{"formula": "NiSi", "case": "(100) film, about 10 Å thick", "xc": "GGA-PBE", "lattice constant a [Å]": 3.387, "lattice constant b [Å]": 5.607, "mean distance to the nearest neighbour [Å]": 2.285, "height between the outermost atoms [Å]": 9.357}
{"formula": "2H-zinc monoselenide", "case": "Se-site N (N_Se), substituted fraction x = 1/18", "xc": "GGA-PBEsol", "lattice constant a [Å]": 3.925, "lattice constant c [Å]": 6.487, "mean distance from the doped site to its 4 nearest neighbours [Å]": 1.954, "change in volume per atom [%]": -3.669}
{"formula": "NbMo3Se8", "sg": "P-6m2", "case": "Sc substituting for Nb, 1 in 4", "xc": "PBE+D3(BJ)", "lattice constant a [Å]": 3.325, "lattice constant c [Å]": 25.36, "mean distance from the doped site to its 6 nearest neighbours [Å]": 2.619, "change in volume per atom [%]": 0.874}
{"formula": "cubic germanium(II) telluride", "lab value": "a = 6.009 Å (NaCl type, high-temperature cubic phase, above about 720 K), density = 5.97 g/cm³ (NaCl type, solid at the melting point)", "xc": "GGA-PBEsol", "lattice constant a [Å]": 5.905, "density [g/cm³]": 6.460, "mean distance to the nearest neighbour [Å]": 2.952, "shortest distance between two atoms [Å]": 2.952}
{"formula": "cesium hexachlorotellurate(IV)", "sg": "Fm-3m, #225", "case": "Te-site Mo (Mo_Te), substituted fraction x = 1/4", "xc": "DFT-LDA", "lattice constant a [Å]": 10.04, "mean distance from the doped site to its 6 nearest neighbours [Å]": 2.360, "change in volume per atom [%]": -1.448}
{"formula": "cuprous nitride", "sg": "Pm-3m, #221", "case": "N-site P (P_N), substituted fraction x = 1/8", "xc": "GGA-PBEsol", "lattice constant a [Å]": 3.802, "mean distance from the doped site to its 6 nearest neighbours [Å]": 2.209, "change in volume per atom [%]": 1.531}
{"formula": "GaIn2As2Sb", "sg": "P3m1, #156", "case": "Ga-site Hg (Hg_Ga), substituted fraction x = 1/4", "xc": "GGA-PBEsol", "lattice constant a [Å]": 4.295, "lattice constant c [Å]": 10.75, "mean distance from the doped site to its 4 nearest neighbours [Å]": 2.647, "change in volume per atom [%]": 0.861}
{"formula": "barium hexafluorostannate", "sg": "R-3, #148", "case": "Sn-site In (In_Sn), substituted fraction x = 1/4", "xc": "GGA-PBEsol", "lattice constant a [Å]": 6.225, "lattice constant c [Å]": 15.87, "mean distance from the doped site to its 6 nearest neighbours [Å]": 2.063, "change in volume per atom [%]": 1.149}
{"formula": "HgZnSe2 (mercury zinc selenide)", "sg": "R3m, #160", "case": "Hg-site Sb (Sb_Hg), substituted fraction x = 1/7", "xc": "GGA-PBE", "lattice constant a [Å]": 4.211, "lattice constant c [Å]": 21.57, "mean distance from the doped site to its 4 nearest neighbours [Å]": 2.795, "change in volume per atom [%]": 1.942}
{"formula": "MgCa3LiB3N6", "sg": "R-3m, #166", "case": "N-site C (C_N), substituted fraction x = 1/12", "xc": "r²SCAN", "lattice constant a [Å]": 10.08, "lattice constant c [Å]": 5.809, "mean distance from the doped site to its nearest neighbour [Å]": 1.422, "change in volume per atom [%]": 1.398}
{"formula": "Sn5S2Se3", "sg": "C2/m", "case": "As substituting for S, 1 in 6", "xc": "GGA-PBE", "lattice constant a [Å]": 7.325, "lattice constant b [Å]": 4.197, "lattice constant c [Å]": 17.46, "mean distance from the doped site to its 6 nearest neighbours [Å]": 2.909, "change in volume per atom [%]": -0.247}
{"formula": "Ru3Pt", "sg": "Imm2", "xc": "r²SCAN", "lattice constant a [Å]": 2.726, "lattice constant b [Å]": 8.657, "lattice constant c [Å]": 4.721}
{"formula": "WP", "sg": "P-6m2", "case": "S substituting for P, 5.56% S", "xc": "GGA-PBEsol", "lattice constant a [Å]": 3.215, "lattice constant c [Å]": 3.193, "mean distance from the doped site to its 6 nearest neighbours [Å]": 2.446, "change in volume per atom [%]": -0.062}
{"formula": "AlGaNP", "sg": "P3m1, #156", "case": "Ga-site Pb (Pb_Ga), doped with 11.1% lead", "xc": "GGA-PBEsol", "lattice constant a [Å]": 3.536, "lattice constant c [Å]": 5.872, "mean distance from the doped site to its 4 nearest neighbours [Å]": 2.565, "change in volume per atom [%]": 2.985}
{"formula": "Ti6GaAlC2", "sg": "P4/mmm", "xc": "GGA-PBEsol", "lattice constant a [Å]": 4.132, "lattice constant c [Å]": 8.263}
{"formula": "HfTiO4", "sg": "P-421m", "xc": "GGA-PBEsol", "lattice constant a [Å]": 4.710, "lattice constant c [Å]": 6.163}